Calculated properties

M-phase (P21/c) Hf0.5Zr0.5O2 (111) film with 6 layers of metal ions and vacuum on both sides, Hf and Zr in alternate planes, bare, doped with 1 Ti for Hf per 49 Å² cell, dopants in the outermost cation layer by LDA on r2SCAN+rVV10 geometries (remark: the same calculation in r2SCAN+rVV10 missed its lab check) => titanium segregation energy E_seg (zero at mid-film, negative = more stable) -0.376 eV per Ti
freestanding (101)-oriented tetragonal HfO2 (P42/nmc) thin film with a thickness of 6 cation layers, indexed on a 3.6 × 3.6 × 5.2 Å cell, with 2 H2O taken up on each face, doped with 1 Ti for Hf per 45 Å² cell, dopants in the second cation layer at the face with the lower vacuum level before doping by one-shot HSE06 on r2SCAN+rVV10 orbitals and geometries (remark: the same calculation in r2SCAN+rVV10 missed its lab check; the doped film is only metastable) => titanium segregation energy E_seg (zero at mid-film, negative = more stable) -0.184 eV per Ti